monoclinic PuScCa$_{2}$O$_{6}$ (space group P2$_{1}$/c)
functional: r2SCAN+U
electrons per atom (filled shells, O 2p): 4.9
band centre from the valence band top (filled shells, O 2p): -2.22 eV